Computed values

## a parallel bilayer of PtS2 on GaS midway between AbbA BcA and AbbA CaB stacking, sites lettered from the bottom, anions in capitals, strained to a common lattice
r2SCAN+rVV10 results
remark: not checked against measurements
E − E(AbbA BcA): 17.46 meV per unit cell
distance from the top atomic plane of the lower layer to the bottom atomic plane of the upper layer: 3.199 Å
ΔV (top vacuum − bottom vacuum): -124.3 mV

## parallel bilayer of SnSe2 on GaSe in AbbA AbC stacking, anion positions in capital letters, lowest plane first, strained to remove the lattice mismatch
r2SCAN+rVV10 results
remark: not checked against measurements
E − E(AbbA BcA): 71.70 meV per unit cell
distance from the top atomic plane of the lower layer to the bottom atomic plane of the upper layer: 3.900 Å
ΔV (top vacuum − bottom vacuum): -44.1 mV